When randomly distributed Si_Zr substitutional defects in ZrSi$_2$ in Cmcm (c = 2.9/100 per lattice site, or 9% relative to Zr sites only, static ions, directional average) is calculated with r2SCAN + Kubo-Greenwood on PBEsol geometries (remark: not checked against measurements; many defects may have changed form on relaxing), the ρ$_0$ is 104 μΩ cm and the specific residual resistivity of the defects ρ$_0$/c is 35 μΩ cm per % of sites.